PBEsol on r2SCAN geometries predicts that solute Co atoms in tetragonal Ti₂N (dititanium nitride) (No. 136) (Δμi ≤ 0 and vacancy E_f ≥ 0 as the only bounds on the rich limits, no limits from other compounds) (remark: the same calculation in r2SCAN missed its lab check) has an equilibrium activation energy of diffusion by Ti vacancies, from its most stable site (Ti-rich) of 6.48 eV and an equilibrium activation energy of diffusion by Ti vacancies, from its most stable site (N-rich) of 3.68 eV.